DFT results

- ZnTe cluster model Zn(OH)(H₂O)₂-TeH in the intermediate state of its Zn–Te bond-breaking reaction with HF in water, 3 further explicit waters, etchant at 1 mol/L, a path on which the metal first binds the new group; at this point: with the bond whole and a new group other than water on the metal: B3LYP-D4/C-PCM Zn-Te distance (bond to the leaving group) 2.571 Å, Zn-F distance (new bond) 1.958 Å, angle between the new bond and the bond to the leaving group 118 degrees